B on Al's site next to Ca on Al's site in wurtzite AlN (P63mc) (charge +1, spin 1, about C1 symmetry, nucleus: Al with 4 N at 1.83 to 1.91 Å, 1.91 Å from the atom with the most spin) was studied in DD-PBE0 on HSE06 geometries (remark: the isotropic part lacks core polarization), where its isotropic hyperfine parameter a for ²⁷Al equals -12.8 MHz and its axial part b of the aluminum-27 hyperfine interaction (A∥ = A_iso + 2b) equals 0.72 MHz.
Within rev-vdW-DF2, an ordered monolayer of the sulfonic acid C8H18O3S (R-SO3H → RSO3* + H*, R = octyl, H* on a surface anion) on pristine α-Al₂O₃(1-102) (2-molecule cell, 2.74 molecules/nm²) (remark: this kind of calculation missed its lab check; such changes were mostly too negative) is found to have a ΔΦ (vacuum level shift, no band bending) of -0.26 eV.
The reaction O-SiH(NMe2)2* + MeOH → O-SiH(NMe2)(OMe)* + HNMe2 (co-reactant's ligand exchange; following O-H* + SiH(NMe2)3 → O-SiH(NMe2)2* + HNMe2; the grafted Si is bonded to one O of the surface) on α-cristobalite SiO₂(101) with a single-silanol surface concentration of 4.9 × 10¹⁴ cm⁻² (computational cell spanning 1.63 nm^2) was studied in r2SCAN+rVV10, where its highest occupied level of the slab relative to the vacuum level before the reaction equals -5.45 eV, its pre-reaction slab LUMO (vs. vacuum) equals -1.02 eV, its highest occupied orbital energy E_HOMO of the reacted slab (vacuum level at zero, any gaseous product desorbed) equals -5.67 eV and its slab ε_LUMO referenced to the vacuum level (after the step, any evolved gas removed) equals -1.05 eV.
An O atom (neighbours Ga at 1.95 Å (which has 4 O), Ga at 1.98 Å (5 O), Ga at 2.01 Å (5 O), Ga at 2.27 Å (5 O); 3.87 Å from the defect) at an O vacancy (charge +2; the missing O was bonded to 1 In and 2 Ga; nearest metals Ga at 2.4 Å, Ga at 2.6 Å, In at 2.6 Å, In at 3.0 Å and Ga at 3.1 Å) in a-InGaO (In:Ga = 1:5) was studied in r2SCAN with a full core hole (remark: such values missed their lab check; a learned potential made the glass; includes a lasting rearrangement of the glass), where its change in oxygen K-edge X-ray absorption onset energy from that of the same atom without the defect equals 0.43 eV and its change in oxygen K-edge X-ray absorption centroid energy from that of the same atom without the defect equals -0.58 eV.
a shorted capacitor of polar (Pca21) HfO2 (001) between Hf-ended HfN(111) electrodes (8 cation planes thick, rock-salt HfN strained to fit the film, abrupt single-domain model, polarization counted from cubic fluorite) was studied in r2SCAN+rVV10 (remark: not checked against measurements; the electrode is strained by up to 5.8%), where its zero-field out-of-plane polarisation of the structure at the film centre, referenced to the cubic fluorite phase equals 60.1 μC cm⁻², its dielectric displacement at the film centre equals 61.9 μC cm⁻² and its relative change in out-of-plane lattice spacing from bulk to film center at the same in-plane lattice equals -0.3 %.
Within RPBE//rev-vdW-DF2, CH₃CH₂CCH* → CH₃CH₂CC* + H* on Co/Si-terminated CoSi₂(110) is found to have an activation energy (E_a) relative to the adsorbed reactant state of 1.80 eV and a transition-state energy relative to the gas-phase reactant of 0.12 eV.
Ga on Hf's site next to N on O's site in HfZrO4 (Pc) (polar orthorhombic phase, Hf and Zr in alternate (001) planes, charge +1, spin 1/2, on the O site with 2 Hf and 1 Zr at a mean 2.11 Å, about C1 symmetry, nucleus: Zr with 7 O at 2.04 to 2.31 Å, 3.08 Å from the atom with the most spin) was studied in r2SCAN on HSE06 geometries (remark: the isotropic part is numerically unsure by about 3 MHz; the isotropic part lacks core polarization; in a test radical the isotropic part was over 25% off the all-electron value), where its ⁹¹Zr isotropic hyperfine coupling constant equals -18.4 MHz.
CH₂OH on Ir(211) with 9.1 preadsorbed CO per nm² (periodic surface cell of 1.09 square nanometres) was studied in r2SCAN+rVV10//rev-vdW-DF2 (remark: the same calculation in rev-vdW-DF2 missed its lab check on clean surfaces; the layer rearranges into a higher form than its reference, and a lower one may exist; an adsorbed state may be short-lived), where its change in E_ads with respect to the pristine surface (positive = less strongly bound) equals 1.03 eV.
An In atom (bonded to 5 O; 2.58 Å from the defect) at interstitial H (charge +1; as a hydroxyl; nearest metals In at 2.6 Å, In at 2.6 Å, In at 2.6 Å, In at 2.8 Å and Zn at 2.8 Å) in a-InZnO (In:Zn = 5:1) was studied in r2SCAN meta-GGA (remark: not checked against measurements; a learned potential made the glass; includes a lasting rearrangement of the glass; without the cell's charged background, about 0.2 eV higher per unit of positive charge; with the core hole its sign may differ), where its initial-state In 1s core-level shift (CLS) from the mean In binding energy in the defect-free film equals 0.34 eV and its initial-state ΔBE(In 1s) vs. the same atom without the defect equals 0.02 eV.
Within r2SCAN+rVV10//rev-vdW-DF2, the reaction RhCl(PF3)2* → Rh(PF3)2* + Cl* on Rh(111) precovered with 23.5 B per nm² (1.57 nm² cell) (remark: the same calculation in rev-vdW-DF2 missed its lab check on clean surfaces' barriers; the layer has a lower arrangement that the search missed; the surface itself rearranges; the search may have missed a lower arrangement of the layer; no saddle, and the path may rise further; the slab's lower magnetic state isn't used) is found to have a peak energy of the proposed reaction pathway with respect to the gaseous reactant of -4.12 eV.
Within PBEsol ΔSCF on r2SCAN geometries, an added O atom (bonded to 4 Ti at 1.98 to 2.27 Å; 0.3 Å into the electrode from the electrode's outer plane) at interstitial O (0.3 Å into the electrode from the electrode's outer plane) in a stack of (010)-oriented monoclinic HfO₂ between two (001)-oriented TiN electrodes with O added at an areal density of 7.5 nm⁻² (remark: atoms' shifts narrowly missed their lab check; one small model of the interface; includes a wider rearrangement of the stack; atoms move off their sites; the shift's zero is unsure by a few tenths of an eV; includes this model's interface dipole) is found to have an O 1s core-level shift relative to the mean binding energy 3 to 5.5 Å from the metal in defect-free monoclinic HfO₂(010) of -0.24 eV, an O 1s ΔBE, initial-state part (ref. mean line 3–5.5 Å from the metal in defect-free m-HfO₂(010)) of 0.67 eV and a final-state contribution to the O 1s core-level shift relative to the average line 3 to 5.5 Å from the metal in defect-free monoclinic HfO₂(010) of -0.91 eV.
Within DFT (PBEsol), the amorphous phase of Ti₆₀C₁₅N₂₅ (melted and then quenched) (remark: some light atoms bonded to each other; not fully relaxed; a learned potential made the glass) is found to have a minimum C–C nearest-neighbour separation of 1.42 Å, a minimum C–N nearest-neighbour separation of 2.45 Å, a minimum C–Ti nearest-neighbour separation of 1.92 Å, a minimum N–N nearest-neighbour separation of 2.51 Å, a minimum N–Ti nearest-neighbour separation of 1.91 Å and a minimum Ti–Ti nearest-neighbour separation of 2.45 Å.
The etch step (*Ge)GeH3 + *Ge-H → *Ge + *Ge + GeH4(g) (GeH4 leaving, with a neighbour's H; once the site has reacted with 2 H2) on Ge(100)-(2×1), with one H on each dimer atom (1.28 nm² cell) was studied in r2SCAN+rVV10 (remark: not checked against measurements; may include the relief of strain in an etched pit), where its reaction energy to the pre-desorption adsorbed state equals 1.11 eV.
An O atom (bonded to 3 Ga; 3.17 Å from the defect) at interstitial H (charge +1; as a hydroxyl; nearest metals Ga at 2.4 Å, Ga at 2.4 Å, Ga at 2.8 Å, Ga at 3.0 Å and Ga at 3.3 Å) in Ga₂O₃ in the amorphous phase was studied in r2SCAN meta-GGA (remark: such values missed their lab check; a learned potential made the glass), where its oxygen-17 quadrupolar coupling C_Q equals 4.34 MHz and its electric field gradient asymmetry parameter equals 0.17.
Within PW6B95-D3(BJ)//ωB97X-D3(BJ), the reactant complex of the gas-phase protolysis WH2Cp2 + HBr → WHCp2Br + H2 (singlet state) (remark: not checked against measurements) is found to have a relative enthalpy ΔH at 298 K (isolated reactants taken as zero) of -35.0 kJ mol⁻¹.
A molybdenum dopant on a titanium site (MoTi) in tetragonal SrTiO₃ (charge -1, spin 3/2, about C4h symmetry, nucleus: Mo with 6 O at 2.02 Å, part of the defect and with the most spin) was studied in PBEsol on HSE06 geometries (remark: transition-metal guests' couplings missed their lab check; some of the distortion may be the host's own; the orbital term is left out, and may be large), where its ⁹⁵Mo Fermi-contact hyperfine constant equals 40.6 MHz and its anisotropic ⁹⁵Mo hyperfine constant b (A∥ = a + 2b) equals 0.05 MHz.